{"compound": "rhombohedral aluminium trifluoride", "system": "at 600 K", "method": "r2SCAN", "cutoff frequency for 50% of the phonon heat transport [1/cm]": 176, "cutoff frequency for 90% of the phonon heat transport [1/cm]": 453}
{"compound": "F5RbS", "space_group": "Pnma, #62", "method": "r2SCAN", "mean on-site force constant Φii of Rb [N/m]": 32, "mean on-site force constant Φii of S [N/m]": 512, "mean on-site force constant Φii of F [N/m]": 134}